Simulation summary

amorphous SiO2 surface with an OH density of 4.1 nm⁻², reaction O-H* + MoO2Cl2 → O-MoO2Cl* + HCl at a full inhibitor layer of trimethoxy(phenyl)silane (bound by SiPh(OMe)3 + H* → SiC8H11O2* + CH4O; 2.1 per nm²), less one molecule per cell,, A = 1.45 nm², P = 10 Pa; transition-state theory on optB88-vdW//r2SCAN+rVV10 (remark: not checked against measurements; one patch of a glass that a learned potential made; the reference layer relaxed to a lower form; the slab has a lower form; with estimated vibrations); log10 of the net turnover frequency in s⁻¹ at 250 °C, neglecting competing reactions 1.5; log10 of the net turnover frequency in s⁻¹ at 400 °C, neglecting competing reactions 1.0; log10 of the net turnover frequency in s⁻¹ at 550 °C, neglecting competing reactions 0.8
clean Ru(0001), reaction [C5H14NSi]* + Hf(OtBu)4 → OtBu* + [C5H14NSi]Hf(OtBu)3* (Hf(OtBu)4 = tetrakis(tert-butoxo)hafnium) at a full inhibitor layer of (dimethylamino)trimethylsilane (bound by SiMe3(NMe2) → SiC5H14N* + ½ H2; 1.9 per nm²), A = 1.57 nm², P = 10 Pa; transition-state theory on r2SCAN+rVV10 (remark: not checked against measurements; a structure isn't fully relaxed; from a constrained structure, not a true saddle; the final products' energy is unknown; with estimated vibrations); log10 of the net turnover frequency in s⁻¹ at 150 °C, neglecting competing reactions -30.8; log10 of the net turnover frequency in s⁻¹ at 250 °C, neglecting competing reactions -26.0; log10 of the net turnover frequency in s⁻¹ at 350 °C, neglecting competing reactions -22.6
amorphous Si3N4 with 4.3 NH2 and 4.3 NH per 100 Å² of surface, reaction N-H* + Ru(PhEt)(Et-chd) → N-Ru(Et-chd)(PhEt·H)* (Ru(PhEt)(Et-chd) = (1-ethyl-1,4-cyclohexadiene)(ethylbenzene)ruthenium) at a full inhibitor layer of acetic acid (bound by AcOH + NH2* → C2H3O2* + NH3; 4.3 per nm²), A = 1.16 nm², P = 10 Pa; transition-state theory on rev-vdW-DF2//r2SCAN+rVV10 (remark: not checked against measurements; crowded by its periodic images; its edge-sharing tetrahedra may be unusually reactive; one patch of a glass that a learned potential made; the product can fall back, so it assumes a further step that takes 1 s; the slab has a lower form; with estimated vibrations); log10 of the net turnover frequency in s⁻¹ at 150 °C, neglecting competing reactions -41.0; log10 of the net turnover frequency in s⁻¹ at 250 °C, neglecting competing reactions -36.2; log10 of the net turnover frequency in s⁻¹ at 350 °C, neglecting competing reactions -32.9